| formula | symmetry | case | method | wavenumber of the lowest-lying optical phonon at the Brillouin zone centre (negative if imaginary) [cm⁻¹] |
|---|---|---|---|---|
| HfZr4 | Immm | -1% biaxial strain in the (010) plane | HSE06 hybrid DFT | 56.38 |